With r2SCAN+rVV10, we obtain for Bi_4/Gr (most stable three-dimensional or standing geometry) a minimum intra-cluster Bi-Bi bond length of 2.98 Å, a shortest distance to a surface C atom of 3.74 Å, a Bader charge transfer from the cluster to the support (positive when the cluster loses electrons) of 0.06 e, a sum of the Hirshfeld spin moments of the cluster atoms of 0.0 μB and a binding energy of the cluster to the surface, relative to the free cluster in the same frozen geometry (positive if bound) of 0.54 eV.

With PBEsol, we obtain for Bi6 cluster adsorbed on the bare (100) surface of distorted cubic TaN (most stable three-dimensional or standing geometry) (remark: a soft, vacancy-free slab, unlike the real crystal) a minimum intra-cluster Bi-Bi bond length of 3.01 Å, a shortest distance to a surface Ta atom of 2.94 Å, a Bader charge transfer from the cluster to the support (positive when the cluster loses electrons) of -0.59 e, a sum of the Hirshfeld spin moments of the cluster atoms of 0.0 μB and a binding energy of the cluster to the surface, relative to the free cluster in the same frozen geometry (positive if bound) of 7.35 eV.

With r2SCAN+rVV10, we obtain for the clean α-Al2O3(0001) surface with an adsorbed Bi_3 cluster (most stable horizontal arrangement) (remark: the flat form isn't level) a minimum intra-cluster Bi-Bi bond length of 2.93 Å, a shortest distance to a surface O atom of 2.41 Å, a Bader charge transfer from the cluster to the support (positive when the cluster loses electrons) of 0.09 e, a sum of the Hirshfeld spin moments of the cluster atoms of 0.8 μB and a binding energy of the cluster to the surface, relative to the free cluster in the same frozen geometry (positive if bound) of 2.02 eV.